Calculated properties

r2SCAN+rVV10 run on HoTmGeBr2 [P3m1] finished: minimum Tm–Ge interatomic distance = 2.81 Å, minimum Ho–Ge interatomic distance = 2.82 Å, minimum Tm–Br interatomic distance = 2.91 Å, minimum Ho–Br interatomic distance = 2.93 Å
r2SCAN+rVV10 run on TlGa2PaCl8 [P2/m, #10] finished: minimum Pa–Cl interatomic distance = 2.52 Å, minimum Ga–Cl interatomic distance = 2.61 Å, minimum Tl–Cl interatomic distance = 3.18 Å
r2SCAN run on Fe2VSe4 [C2/m, #12] finished: minimum Fe–Se interatomic distance = 2.45 Å, minimum V–Se interatomic distance = 2.58 Å
r2SCAN+U+rVV10 run on CaCo4(TeO3)4Cl2 [C2/c, #15] finished: minimum Te–O interatomic distance = 1.87 Å, minimum Co–O interatomic distance = 1.99 Å, minimum Ca–O interatomic distance = 2.31 Å, minimum Co–Cl interatomic distance = 2.47 Å